Computed values

C54 titanium digermanide(010) (Fddd, no. 70), 4.3 Å thin film | optB88-vdW | density of states N(E) averaged over approximately E_F ± 0.2 eV: 0.707 states/eV per atom